Computed values

We ran r2SCAN-D4/SMD//B3LYP-D4 on Si–O bond cleavage in Si(OSiH3)(OH)2-OH (SiO2 cluster model) by HF with HCl in aqueous solution (3 more waters included explicitly, 1 mol dm⁻³ etchant with its components already associated, proceeds associatively) (remark: this method missed its lab check) and found that its Gibbs energy of the reactant complex relative to the separated reactants (25 °C) is 9.9 kJ/mol, its Gibbs energy of the first transition state relative to the separated reactants (Si-F forms and 3 H transfers, 25 °C) is 52.4 kJ/mol, its Gibbs energy of the first intermediate relative to the separated reactants (adduct, 25 °C) is 19.8 kJ/mol, its Gibbs energy of the second intermediate relative to the separated reactants (adduct, 25 °C) is 18.2 kJ/mol, its Gibbs energy of the second transition state relative to the separated reactants (Si-O breaks, 25 °C) is 23.0 kJ/mol and its Gibbs energy of the product complex relative to the separated reactants (25 °C) is -13.1 kJ/mol.

We ran HSE06 on W on Mo's site in a stack of monoclinic HfO2(010) between Mo(110) electrodes with 5.6 more O per nm² (at interface 1 in the electrode's terminating plane, bound to 9 Mo + 2 O, defect density 9.4×10¹³ per cm²) (remark: one site in one model) and found that its Bader charge of the W atom is 0.47 e.

When the second transition state in the aqueous cleavage of the Si-Cl bond of Si(SiH3)3-Cl (a cluster model of silicon after a halogen's etch) by HF (4 further explicit waters, etchant at 1 mol/L, associative path; at this point: Si-Cl breaks) is calculated with B3LYP-D4/C-PCM, the Si-Cl distance (bond to the leaving group) is 2.885 Å and the magnitude of the imaginary frequency is 53 cm-1.

When Cr hopping between interstitial positions in B2 Ta1 (space group P6/mmm) is calculated with RPBE on r2SCAN geometries (remark: not checked against measurements), the migration barrier (within the (001) plane) is 2.41 eV, the migration barrier (in all three dimensions) is 2.89 eV, the solution energy at the highest saddle (against bulk Cr) is 8.66 eV, the energy of the true interstitial above the lowest form, where it takes a host atom's site is 1.54 eV and the migration barrier as a true interstitial, never resting on a host atom's site is 0.88 eV.

We ran RPBE//r2SCAN+rVV10 on the etch step (*Ge)2(*GeH)Ge(SH) + HF(g) → (*Ge)2(*GeH)GeF + H2S(g) (HF replacing SH) on Ge(100)-(2×1) surface with one SH and one H per dimer (all SH on the same side of the dimer row) (at the Ge initially bonded to S at 2.27 Å and to Ge at 2.45, 2.46 and 2.51 Å, breaking its 2.27 Å bond, 1.28 nm² cell) (remark: r2SCAN+rVV10 missed its lab check on barriers) and found that its activation barrier (from the adsorbed state) is 1.20 eV, its transition-state energy (relative to the separated reactants) is 1.03 eV and its reverse barrier (from the adsorbed products) is 0.73 eV.

We ran r²SCAN on a regular silicon-silicon bond near the interface of SiO2 with (001) silicon (structural model 3) (1.6 Å into the Si from interface 1, total charge 0, reaction: Si-Si + HCl → Si-Cl + H-Si) (remark: one path at one site in one model; not checked against measurements) and found that its energy of the initial state relative to the neutral site alone and HCl in the gas is 0.51 eV and its energy of the final state relative to the neutral site alone and HCl in the gas is 0.99 eV.

We ran RPBE//rev-vdW-DF2 on the reaction SiF2I2* → SiF2I* + I* on Si/Ti-terminated Ti5Si3(0001) (remark: not checked against measurements; the program warned about an electronic state; an adsorbate has partly split) and found that its reaction energy (each species adsorbed separately) is -1.87 eV.

We ran HSE06 on Hf on Si's site next to S on O's site in α-quartz SiO2 (space group P3221) (charge -1, spin 1/2, about C1 symmetry, nucleus: Hf with 3 O at 1.94 to 1.97 Å and 1 S at 2.42 Å, part of the defect and with the most spin) (remark: hardly checked against measurements for such a metal; this charge is never the stable one; the orbital term is left out, and may be large; the isotropic part lacks core polarization) and found that its principal ¹⁷⁷Hf hyperfine value (smallest in size) is 256 MHz, its principal ¹⁷⁷Hf hyperfine value (middle in size) is 267 MHz and its principal ¹⁷⁷Hf hyperfine value (largest in size) is 309 MHz.

We ran HSE06 on Pt hopping between interstitial positions in α-CaF2 (path: the lowest for long-range travel, charge 0) (remark: a rival form or path lies close; not checked against measurements) and found that its migration volume (positive if pressure raises the barrier) is -1.7 Å³, its slope of the migration barrier with tensile biaxial strain in the (001) plane (minimum over orientations) is -10 meV/%, its slope of the migration barrier with tensile biaxial strain in the (001) plane (maximum over orientations) is 28 meV/%, its slope of the migration barrier with tensile strain under uniaxial stress along [110] (minimum over orientations) is -37 meV/% and its slope of the migration barrier with tensile strain under uniaxial stress along [110] (maximum over orientations) is 51 meV/%.

We ran DD-r2SCAN on Al on Hf's site next to Ti on Hf's site in HfZrO4 (space group Pc) (an ordered alloy, in its lowest form at each charge) (remark: the pair may not be bound; the supercell may bias an open shell's anisotropy; not checked against measurements) and found that its lowest principal value of the elastic dipole (positive if it expands the crystal) (charge -3, Fermi level at the valence band top) is -0.3 eV, its middle principal value of the elastic dipole (positive if it expands the crystal) (charge -3, Fermi level at the valence band top) is 2.9 eV and its highest principal value of the elastic dipole (positive if it expands the crystal) (charge -3, Fermi level at the valence band top) is 12.0 eV.

When a surface F atom (bonded to Ga, and to Si of the adsorbate; 0.1 Å below the adsorbate-free surface's top heavy atom) beside reacted SiMe3Cl (split into C3H9Si (on F) and Cl (on Ga)) on fluorinated β-Ga2O3(010), with 2.9 terminal F and 8.7 bridging F per nm² (coverage 0.73 per nm²) is calculated with r2SCAN+rVV10 (remark: the surface is metastable, as it has a lower form; other products may be lower), the bond length F-Ga is 2.05 Å and the bond length F-Si (to the adsorbate) is 1.70 Å.

We ran binary-encounter-Bethe (BEB) theory on G0W0 levels//ωB97X-D3(BJ) on gaseous MoMeF (name: fluoro(methyl)molybdenum) (remark: not checked against measurements) and found that its total electron-impact ionization cross section at 10 eV is 0.390 Å², its total electron-impact ionization cross section at 12 eV is 1.13 Å², its total electron-impact ionization cross section at 15 eV is 2.36 Å², its total electron-impact ionization cross section at 20 eV is 4.67 Å², its total electron-impact ionization cross section at 30 eV is 7.62 Å² and its total electron-impact ionization cross section at 50 eV is 9.92 Å².

When Al1 Ru1 (space group Pm-3m) (under uniaxial tension along [210], all other stress components relaxed) is calculated with r²SCAN (remark: not checked against measurements; in r2SCAN an instability sets in before the peak), the engineering tensile strain at the peak stress is 19.7 %.

When an Al–N defect pair (AlLa–NO) in hexagonal La2O3 (charge +2, spin 1/2, on the O site with 4 La at a mean 2.39 Å, about C1 symmetry, nucleus: La with 7 O at 2.33 to 2.82 Å and 1 N at 2.88 Å, 2.88 Å from the atom with the most spin) is calculated with HSE06 (remark: the isotropic part lacks core polarization), the principal ¹³⁹La hyperfine value (smallest in size) is -8.62 MHz, the principal ¹³⁹La hyperfine value (middle in size) is -19.2 MHz and the principal ¹³⁹La hyperfine value (largest in size) is -23.6 MHz.

We ran r2SCAN+rVV10//rev-vdW-DF2 on Co(acac)3 adsorbed on Co/Si-terminated CoSi(100) precovered with 1.3 acac per nm² (1.56 nm² cell, acac: acetylacetonate) (remark: the same calculation in rev-vdW-DF2 missed its lab check on clean surfaces; the slab's lower magnetic state isn't used; it binds differently on the clean surface) and found that its change in adsorption energy from the clean surface (positive if weaker) is 1.49 eV.

We ran harmonic transition-state theory on RPBE//rev-vdW-DF2 on RuO3(ads) → RuO2(ads) + O(ads) on Ru(0001) at a Si precoverage of 15.7 nm⁻² (surface cell area 1.02 nm²) (remark: the surface itself rearranges; an adsorbed state may be short-lived; the barrier may be far too high, as the path may not begin at the reactant's lowest pose; the layer is metastable; only an estimate, as no saddle converged) and found that its log10 of the forward rate constant in s⁻¹ (200 °C) is 12.3 and its log10 of the forward rate constant in s⁻¹ (300 °C) is 12.5.